Computed values

SiH3 adsorbate on Co(0001)
functional: rev-vdW-DF2
remark: this method missed its lab check
E_form using SiH4 gas and H2 gas as references: -1.67 eV

HfO2 (polar orthorhombic Pca2₁) doped with La on 6.25% of the cation sublattice and charge-balanced by vacancies on 1.56% of O sites, (001)-oriented film at +1% biaxial strain, single Hf30La2O63 special quasirandom structure
functional: r2SCAN+rVV10
average Bader charge per La atom: 2.14 e
average Bader charge per Hf atom: 2.73 e
average Bader charge per O atom: -1.37 e

pristine TiN(100), reaction [C5H7O2]* + Ru(dmbd)(CO)3 → [C5H7O2]Ru(dmbd)(CO)2* + CO (Ru(dmbd)(CO)3 = tricarbonyl(2,3-dimethylbutadiene)ruthenium) at a full inhibitor layer of acetylacetone (enol) (bound by Hacac → C5H7O2* + ½ H2; 3.4 per nm²), less one molecule per cell,, 1.78 nm² supercell, gas pressure 10 Pa
functional: transition-state theory on rev-vdW-DF2//r2SCAN+rVV10
remark: not checked against measurements; from a constrained structure, not a true saddle; its electronic state is in doubt; with estimated vibrations
log k (base 10, k in s⁻¹) for the surface reaction from the adsorbed state at 250 °C: -17.5

HF-assisted hydrolysis of the Si–O bond in the SiO2 cluster model Si(OH)3-OSi(OH)3 in aqueous solution, 3 extra explicit H2O, [etchant] = 1 M, associative pathway
functional: ωB97M-V/C-PCM//B3LYP-D4
remark: this method missed its lab check; the change with temperature is unreliable
log10 of the per-bond transition state theory rate in s⁻¹ at 80 °C in 1 M etchant: -3.7